At the PBE0-D3(BJ)/SMD//B3LYP-D4 level, the aqueous cleavage of the Si-H bond of Si(OSiH3)(SiH3)2-H (a cluster model of silicon's native oxide) by F⁻ (1 M etchant, 3 more waters treated explicitly, associative channel) (remark: this method missed its lab check) shows a free energy of the pre-reaction complex with respect to the isolated reactants at 25 °C of 27.1 kJ mol⁻¹, a ΔG(INT) vs. separated reactants (adduct, 25 °C) of 33.4 kJ mol⁻¹, a ΔG(separated reactants → TS2) for Si–H bond cleavage with transfer of H at 25 °C of 81.6 kJ mol⁻¹ and a Gibbs free energy of the product complex relative to the separated reactants at 25 °C of -28.3 kJ mol⁻¹.
According to ωB97M-V/C-PCM//B3LYP-D4, the aqueous cleavage of the Zn-O bond of Zn(OH)(H2O)2-OZn(OH)(H2O)2 (a cluster model of an oxide of In, Ga, Zn or Sn, such as IGZO or ITO) by HBr (3 further explicit waters, etchant at 1 mol/L, its parts already together, a path on which the metal first binds the new group) (remark: this method missed its lab check; includes the metal's uptake of water; the metal may hold too few waters; forms with a further bridge, which can be much lower, were left out) has a free energy of the pre-reaction complex with respect to the isolated reactants at 25 °C of -76.4 kJ mol⁻¹, a ΔG(TS1) vs. separated reactants (Zn-Br forms, Zn-O breaks, 25 °C) of -61.7 kJ mol⁻¹, a Gibbs free energy of the intermediate (bond intact, new non-water ligand on the metal) relative to the separated reactants at 25 °C of -101.6 kJ mol⁻¹, a Gibbs energy of the second transition state relative to the separated reactants (Zn-O forms and Zn-O breaks, 25 °C) of -72.3 kJ/mol and a Gibbs free energy of the product complex relative to the separated reactants at 25 °C of -92.4 kJ mol⁻¹.
According to PBE0-D3(BJ)/SMD//B3LYP-D4, Si–O bond cleavage in Si(OSiH3)2F-OSiH3 (SiO2 cluster model) by HF with H3PO4 in aqueous solution (associative mechanism, 3 additional explicit waters, preformed etchant complex at 1 mol/L) (remark: this method missed its lab check) has a free energy of the pre-reaction complex with respect to the isolated reactants at 25 °C of 30.8 kJ mol⁻¹, a Gibbs free energy of the first transition state (Si-F bond formation and H transfer) relative to the separated reactants at 25 °C of 64.4 kJ mol⁻¹, a relative Gibbs energy of intermediate 1 (adduct, 25 °C, separated reactants = 0) of 46.3 kJ mol⁻¹, a free energy of intermediate 2 (an adduct) with respect to the isolated reactants at 25 °C of 51.8 kJ mol⁻¹, a ΔG(TS3, Si–O cleavage) vs. separated reactants at 25 °C of 60.0 kJ mol⁻¹ and a Gibbs free energy of the product complex relative to the separated reactants at 25 °C of 34.0 kJ mol⁻¹.
At the r2SCAN-D4/SMD//B3LYP-D4 level, the aqueous cleavage of the Si-O bond of Si(CH=CH2)(OH)2-OSiH3 (a cluster model of a low-k film or a silane's monolayer) by water (helped by H3PO4) (1 M etchant, 3 more waters treated explicitly, associative channel) (remark: this method missed its lab check) shows a free energy of the pre-reaction complex with respect to the isolated reactants at 25 °C of 6.5 kJ mol⁻¹, a ΔG_TS1 relative to the sum of the isolated reactants (Si–O bond making, T = 25 °C) of 65.0 kJ mol⁻¹, a relative Gibbs energy of intermediate 1 (adduct, 25 °C, separated reactants = 0) of 61.5 kJ mol⁻¹, a free energy of intermediate 2 (an adduct) with respect to the isolated reactants at 25 °C of 72.7 kJ mol⁻¹, a Gibbs free energy of TS3 (Si-O bond cleavage and H transfer) relative to the separated reactants at 25 °C of 71.5 kJ mol⁻¹ and a Gibbs free energy of the product complex relative to the separated reactants at 25 °C of 29.6 kJ mol⁻¹.